Crystal & Space group & Case & Functional & Remark & Result \\
\hline
Au₅Zn₄Al & P4/mmm, tetragonal & - & r²SCAN+SOC & - & density of states within about 0.2 eV of the Fermi level 0.224 states/eV per atom \\
SnFBr & C2/m, monoclinic & - & rev-vdW-DF2 & doubtful & hole mass (harmonic mean over directions) 0.730 m_e \\
U₂N₂Te & I4/mmm, tetragonal & +5.4% [100]/[001] shear strain & HSE & doubtful & calculated band gap 0.3 eV \\
C₁₇H₂₂B₁₀ & P1̄, triclinic & at 1 GPa & r²SCAN+D3(BJ) & - & calculated smallest direct gap 2.139 eV \\